We ran r2SCAN+rVV10 on the etch step *ReO3 + *Cl → ReO3Cl(g) (the Re is an adatom, and takes Cl from the terrace) on Re(0001) + 3.8 Cl nm⁻² (terrace) (1.05 nm² cell) (remark: other bonds change too) and found that its Re-Cl separation at the saddle point (bond formed in the reaction) is 2.47 Å, its Re–Cl distance at the saddle point, shorter of two bonds broken by the reaction is 3.49 Å, its r‡(Re-Cl), longer of two cleaved bonds is 3.76 Å and its lower bound on the barrier's imaginary frequency along the reaction coordinate at the transition state is 180 cm-1.